Simulation summary

Formula	Symmetry	System	Theory	Remark	Result	experiment
CsS3	P-1	-	r2SCAN	-	formation energy from the elements -0.7 eV atom⁻¹	-
AuAg	I41/amd	started as I41/amd	LDA (VWN)	-	electronic density of states near the Fermi level (within about 0.2 eV) 0.267 states/eV per atom; average band velocity magnitude at EF 11.97 10⁵ m/s	-
LaPd	Cmcm	-	HSE06	-	electronic density of states near the Fermi level (within about 0.2 eV) 0.588 states/eV per atom; average band velocity magnitude at EF 5.749 10⁵ m/s	-
SrCaSnO4	Cmcm	-	HSE06	-	calculated VBM–CBM gap 4.5 eV	-
ZnSe	Fm-3m	-	MACE-MPA-0 (machine-learned potential)	doubtful: it includes the strain energy of another functional's geometry	formation energy from the elements -0.4 eV atom⁻¹	ZnSe (F-43m): formation enthalpy -163 kJ/mol
Mo2Ir3Co3	Pm	-	PBEsol	-	calculated VBM–CBM gap 0.0 eV	-
Sc5Co4Sn	P4/mmm	-	HSE06	doubtful: it relaxed to a cell whose proportions differ from the given one's by over 8%	electronic density of states near the Fermi level (within about 0.2 eV) 0.262 states/eV per atom; spin polarization near the Fermi level 9.99 %; largest single-site spin moment (m_max) 1.679 Bohr magnetons	-
Hf2Ni2Au	P4/mbm	-3% biaxial strain in the (100) plane	PET-OMat-S (machine-learned potential)	-	volume 16 Å³ per atom	-
MnGaGe	P4/nmm	+1.2% biaxial strain in the (001) plane	PBEsol	-	net spin moment 0.6 μ_B/atom	unstrained MnGaGe (Cu2Sb type, P4/nmm): saturation moment per atom 0.553 μB
Ga2Al5P7	R3m	-	PBEsol	-	formation energy from the elements -0.5 eV atom⁻¹	-
Sc4Ag2MgAl	R-3m	+0.75% uniaxial strain along [11-20]	PBEsol	-	calculated VBM–CBM gap 0.0 eV	-
Ge2SnS2Te	I4/mmm	-	PBEsol	-	calculated VBM–CBM gap 0.0 eV	-
Cd6S4SeTe	P3m1	-	PET-OMat-S (machine-learned potential)	-	modulus of rigidity (Hill average) 15.58 GPa; E_Hill 42.12 GPa; elastic modulus C11 68.66 GPa; elastic modulus C12 38.40 GPa; elastic modulus C13 33.19 GPa; elastic modulus C33 79.06 GPa	-
Co4Pt5Cd	P4/mmm	on the lattice of Co4Pt5Zn	PBEsol	-	net spin moment 0.9 μ_B/atom	-
Mo3Rh	Pm-3n	-0.75% biaxial strain in the (110) plane	PBEsol+DMFT	-	max. long-lived d moment (PM state) 0.143 Bohr magnetons; largest instantaneous d-shell magnetic moment 1.780 Bohr magnetons; quasiparticle mass enhancement 1.167	-
Mn2CP2O2	C2/m	-	PBEsol+DMFT	-	max. long-lived d moment (PM state) 4.273 Bohr magnetons; largest instantaneous d-shell magnetic moment 4.369 Bohr magnetons	-
LaBiAl2O6	P4/mmm	-	AM05	-	calculated VBM–CBM gap 2.9 eV	-
C4H12Cl2PtS2	P21/c	-	HSE06+D3	-	me* 1.28 m₀	-
NiCu2In3	P3m1	on the lattice of NiAg2In3	BLYP	-	calculated VBM–CBM gap 0.0 eV	-
CoRh4Ni2Cu	P4mm	-	r2SCAN	doubtful	modulus of rigidity (Hill average) 90.36 GPa; E_Hill 238.2 GPa; elastic modulus C11 339.4 GPa; elastic modulus C12 138.9 GPa; elastic modulus C13 184.1 GPa; elastic modulus C33 271.0 GPa	-
Sc5Pb4	C2/m	-	LDA	-	electronic density of states near the Fermi level (within about 0.2 eV) 0.775 states/eV per atom	-
Hf3Pd5	P4/mmm	-	BEEF-vdW	-	volume 18 Å³ per atom	-
BeZn3TeS3	Imm2	Cm order with 42% unlike pairs	LDA+U	-	hole effective mass mh* harmonically averaged over directions 0.340 m₀; energy relative to the R3m ordering 9.553 meV per atom	-
Ti2Ta2Ru2Co3Ni3	P1	-	MACE-MPA-0 (machine-learned potential)	-	modulus of rigidity (Hill average) 75.81 GPa; E_Hill 203.3 GPa; Poisson's ratio from the Hill-averaged bulk and shear moduli 0.341; vL (polycrystal) 5.482 km s⁻¹; polycrystalline shear wave velocity 2.692 km s⁻¹; Debye temperature from elastic wave velocities 379.0 K	-
W3SSe5	Cm	-	HSE06	-	calculated VBM–CBM gap 0.0 eV	-
Pt2AsN3	P21	-	r2SCAN	doubtful: the gap is so narrow that the bands may be crossed or inverted	calculated direct band gap 0.435 eV	-
Ti2WSn	Cmcm	-	PET-OMat-S (machine-learned potential)	-	volume 17 Å³ per atom	-
ordered Hf0.75Zr0.25Sb0.5As0.5	P-3m1	-1.5% biaxial strain in the (10-10) plane	PET-OMAD-S (machine-learned potential)	-	energy relative to the unstrained structure 4.869 meV per atom; direction-averaged in-plane stress σip (positive for tension) -2.455 GPa	-
HfTaSeTe3	Pm	-2% biaxial strain in the (001) plane	r2SCAN+rVV10	-	a 6.399 Å; b-axis lattice constant 3.686 Å; unit-cell edge length c 6.800 Å; volumetric mass density 8.501 g/cm^3; mean nearest-neighbour (NN) spacing 2.708 Å; shortest bond length from Se to its first coordination sphere 2.618 Å	-
ordered Mg0.5Zn0.5Na2SiSe4	Amm2	at 1 GPa	PBEsol	-	volume 26 Å³ per atom	-
Cd3GeS3Te	Amm2	-	HSE06	-	a 4.164 Å; b-axis lattice constant 9.414 Å; unit-cell edge length c 10.80 Å; volumetric mass density 4.970 g/cm^3; mean nearest-neighbour (NN) spacing 2.587 Å; shortest bond length from Te to its first coordination sphere 2.788 Å	-
PbGa2Te4	Cccm	-	PET-OMat-S (machine-learned potential)	-	formation energy from the elements -0.3 eV atom⁻¹	-